compound; space group; theory; result
Ag5PO4; P-1; r2SCAN+rVV10; theoretical energy band gap 0.00 eV
Ba3Cd2Sc2P2O5; I4/mmm; HSE; theoretical Eg^dir 2.17 eV